Calculations on K_{i} in rhombohedral antimony tritelluride with HSE06 yield a d_min(K–Te), q = +1 of 3.16 angstrom.